DFT results

Task: estimate the HSE06 result for Ag₂GaBS₄ in I4̄, No. 82.
Answer: volume 19 Å³/atom